Mn₈Co(110) in #139, film thickness 10.4 Å
functional: DFT (PBEsol)
remark: doubtful
magnetic moment per atom: 0.34 μB per atom

MgV₄S₈(001) in #216, film thickness 14.6 Å
functional: r2SCAN meta-GGA
magnetic moment per atom: 0.46 μB per atom

Li₃CeBi₂ in #164
functional: HSE06 hybrid DFT
magnetic moment per atom: 0.17 μB per atom

WCo(112̄0) in #166, film thickness 5.4 Å
functional: HSE06 hybrid DFT
magnetic moment per atom: 0.80 μB per atom

Tl2MnSnCl6 in R-3, (11-20) surface, 7.4 Å film
functional: HSE12
remark: not the ground state
magnetic moment per atom: 0.50 μB per atom

scheelite-type NdAsO₄
functional: DFT (PBEsol)
magnetic moment per atom: 0.50 μB per atom

Fe3Co2 in P4/mmm, (110) surface, 7.9 Å film
functional: DFT (PBEsol)
magnetic moment per atom: 2.28 μB per atom

VSn₄Se₁₀ in #12
functional: r²SCAN+D3(BJ)
magnetic moment per atom: 0.07 μB per atom

Co₄Ga₃Ge in #123
functional: HSE06 hybrid DFT
magnetic moment per atom: 0.42 μB per atom

CmPd3 in Pm-3m
functional: v2-sregTM
remark: not the ground state
magnetic moment per atom: 1.77 μB per atom

TiAgAuGa in #129
functional: TM
magnetic moment per atom: 0.24 μB per atom

Fe₃AlGe, (101̄1) surface slab, ~8 Å thick, indexed on the ordered crystal's axes, outermost Al replaced by In
functional: DFT (PBEsol)
magnetic moment per atom: 0.94 μB per atom

perovskite InCrO₃
functional: DFT (PBEsol)
remark: not the ground state
magnetic moment per atom: 0.60 μB per atom

FePt₅(101) in #123, film thickness 8.0 Å
functional: HSE06 hybrid DFT
magnetic moment per atom: 0.94 μB per atom

RbSmC2O6 in C2/c, (001) surface, 13.3 Å film
functional: DFT (PBEsol)
magnetic moment per atom: 0.50 μB per atom

CoCrAs₂ in #31
functional: HISS
magnetic moment per atom: 0.88 μB per atom